DFT results

formula  symmetry  theory  remark  result
Ti5Sn2C3  R-3m  r²SCAN  -  lightness in the CIE L*a*b* color space 74; a* value -1; CIELAB b* 0.00; CIELAB chroma C* 1
Sr3CaLa2Te6  C2/m  r2SCAN+rVV10  -  C11 103 GPa; C12 13.1 GPa; C13 16.9 GPa; C22 77.7 GPa; C23 44.0 GPa; C33 73.4 GPa
BaLaAuSe₃  Cmcm, no. 63  r2SCAN+rVV10  -  minimum Au–Se interatomic distance 2.61 Å; minimum La–Se interatomic distance 2.99 Å; minimum Ba–Se interatomic distance 3.23 Å
YPt₂Sn  Cmcm, no. 63  r²SCAN  -  Bader partial charge averaged over Y sites 1.82 e; Bader partial charge averaged over Pt sites -1.19 e; Bader partial charge averaged over Sn sites 0.55 e
SrNiGe  Pnma, no. 62  r²SCAN  -  imaginary part of the interband dielectric function at 0.5 eV 55; imaginary part of the interband dielectric function at 0.75 eV 49; imaginary part of the interband dielectric function at 1 eV 28; imaginary part of the interband dielectric function at 1.25 eV 20; imaginary part of the interband dielectric function at 1.5 eV 12; imaginary part of the interband dielectric function at 2 eV 11
LaNi₃Ge₂  P6₃/mmc, no. 194  r²SCAN  -  ΔE_f -0.58 eV per atom
ZrRhGa₂  Cmcm, no. 63  r²SCAN  metallic, and in good metals electrons carry most of the heat  ratio of bulk to shear moduli (K/G) 2.37; longitudinal wave speed c_L 5.31 km s⁻¹; sound velocity v_T (shear mode) 2.76 km s⁻¹; average elastic wave velocity v_m 3.09 km s⁻¹; characteristic Debye temperature Θ 362 K; minimum lattice thermal conductivity κ_min 0.93 W/m-K
ScTaCo₂Bi₂  Pmn2₁, no. 31  r²SCAN  -  m*_DOS (electrons) 3.2 mₑ; conduction band effective density of states N_c at 300 K 1.4e+20 cm^-3; gap to the next-higher conduction band 0.00 eV; hole effective mass m_h* 0.92 mₑ; effective hole mass for density of states calculations 1.6 mₑ; N_v at 300 K 4.9e+19 cm^-3